First-principles data

When KFePdF6 (P312, trigonal) is calculated with r²SCAN+U, the K 3p orbital occupancy per atom is 6.0, the centroid of the occupied K 3p PDOS (E_VBM = 0) is -10.78 eV, the Fe 3d orbital occupancy per atom is 5.5, the centroid of the occupied Fe 3d PDOS (E_VBM = 0) is -6.26 eV, the Pd 4d orbital occupancy per atom is 8.3 and the centroid of the occupied Pd 4d PDOS (E_VBM = 0) is -1.44 eV.
When Cs2BeCl4 (Pnma, orthorhombic) is calculated with r²SCAN+rVV10, the Cs 5p orbital occupancy per atom is 6.0, the centroid of the occupied Cs 5p PDOS (E_VBM = 0) is -5.78 eV, the Cl 3p orbital occupancy per atom is 5.6 and the centroid of the occupied Cl 3p PDOS (E_VBM = 0) is -1.00 eV.
When Sc2ZrGa9 (P4/mmm) is calculated with r2SCAN meta-GGA, the Ga 4p orbital occupancy per atom is 2.0 and the occupied Ga 4p band centre relative to EF is -3.98 eV.
When CaBiS2F (P4/nmm, tetragonal) is calculated with r²SCAN+rVV10, the F 2p orbital occupancy per atom is 5.8 and the centroid of the occupied F 2p PDOS (E_VBM = 0) is -5.03 eV.
When C3H4N2O2 (C2/c) is calculated with r²SCAN+rVV10, the N 2p orbital occupancy per atom is 3.8 and the centroid of the occupied N 2p PDOS (E_VBM = 0) is -5.21 eV.
When FrCuS (Cmcm, orthorhombic) is calculated with r²SCAN+rVV10, the Cu 3d orbital occupancy per atom is 9.7, the centroid of the occupied Cu 3d PDOS (E_VBM = 0) is -2.16 eV, the S 3p orbital occupancy per atom is 5.1 and the centroid of the occupied S 3p PDOS (E_VBM = 0) is -2.73 eV.
We ran r2SCAN meta-GGA on Ag3VF8 (C222, orthorhombic) and found that its Ag 4d orbital occupancy per atom is 9.8, its centroid of the occupied Ag 4d PDOS (E_VBM = 0) is -1.66 eV, its V 3d orbital occupancy per atom is 2.7, its centroid of the occupied V 3d PDOS (E_VBM = 0) is -6.01 eV, its F 2p orbital occupancy per atom is 5.6 and its centroid of the occupied F 2p PDOS (E_VBM = 0) is -4.90 eV.
When Cs4AuIBr2 (P2/m, monoclinic) is calculated with r²SCAN+rVV10, the Cs 5p orbital occupancy per atom is 6.0, the centroid of the occupied Cs 5p PDOS (E_VBM = 0) is -7.36 eV, the Au 5d orbital occupancy per atom is 10, the centroid of the occupied Au 5d PDOS (E_VBM = 0) is -0.97 eV, the I 5p orbital occupancy per atom is 5.7 and the centroid of the occupied I 5p PDOS (E_VBM = 0) is -0.91 eV.
When ScPdAuZn (F-43m, cubic) is calculated with r2SCAN meta-GGA, the Sc 3d orbital occupancy per atom is 1.9, the occupied Sc 3d band centre relative to EF is -2.72 eV, the Pd 4d orbital occupancy per atom is 9.4, the occupied Pd 4d band centre relative to EF is -3.20 eV, the Au 5d orbital occupancy per atom is 9.6 and the occupied Au 5d band centre relative to EF is -5.29 eV.
We ran r2SCAN meta-GGA on La3Sn4 (Cmcm, orthorhombic) and found that its Sn 5p orbital occupancy per atom is 2.7 and its occupied Sn 5p band centre relative to EF is -1.94 eV.
We ran r2SCAN meta-GGA on Y3Pt12Ga (P4/mmm, tetragonal) and found that its Ga 4p orbital occupancy per atom is 2.1 and its occupied Ga 4p band centre relative to EF is -4.99 eV.
When SrHfN2 (I-42d) is calculated with r2SCAN meta-GGA, the Hf 5d orbital occupancy per atom is 2.2, the centroid of the occupied Hf 5d PDOS (E_VBM = 0) is -2.06 eV, the N 2p orbital occupancy per atom is 4.4 and the centroid of the occupied N 2p PDOS (E_VBM = 0) is -1.51 eV.